DFT results

- AgCu₂AsS₄ in I-42m, no. 121, Hᵢ (q = 0) defect, 40-atom cell, chemical potentials of the pure elements: r²SCAN E_f 0.91 eV
- ScHfPtPd in F-43m, neutral Sc vacancy, 32-atom cell, from the pure elements: HSE06 (remark: doubtful: it includes the strain energy of another functional's geometry) E_f 2.10 eV